First-principles data

| Formula | Space group | Case | Method | Remark | Result |
|---|---|---|---|---|---|
| SrAu2AgAl2 (10-10) | P-3m1, no. 164 | 11.5 Å thick film | HSE | - | calculated energy band gap 0.00 eV |
| PtN2 | - | (001)-oriented film, thickness of about 12 Å, with substitution of the outermost N by As | GGA-PBEsol | - | nearest-neighbor distance averaged over all atoms 1.746 Å; z_max − z_min of the atomic positions 11.90 Å; dNN between a substituted site and the rest of the film 1.883 Å |
| zincblende ZnO | - | substitutional Mn on the Zn site, substituted fraction x = 1/27 | r²SCAN+rVV10 | - | total magnetic moment per cell 5 μ_B; maximum local spin moment 4.136 μ_B |
| Sc2V2As3PO16 | Cm | - | r²SCAN | - | maximum local spin moment 1.855 μ_B; alloy formation enthalpy from the C2/m parent compounds ScVP2O8 and ScVAs2O8 5.005 meV/atom |
| GaAlS3 (010) | Pnma, no. 62 | 7.1 Å thick film | SCAN | - | E_vac − E_CBM 3.84 eV |
| Au2Cu13 | P-1, no. 2 | substitutional Hg on the Au site, substituted fraction x = 1/4 | GGA-PBEsol | - | ΔE_sub 0.53 eV |
| Ba5P4 | Cmce, no. 64 | substitutional Ge on the P site (next to 1 P), substituted fraction x = 1/16 | GGA-PBEsol | doubtful | total magnetic moment per cell 0.302 μ_B; maximum local spin moment 0.050 μ_B |
| V2Mo7 | P-3m1, no. 164 | neutral interstitial N, 36-atom cell, Mo-rich growth conditions | HSE | doubtful: it includes the strain energy of another functional's geometry | E_form -0.49 eV |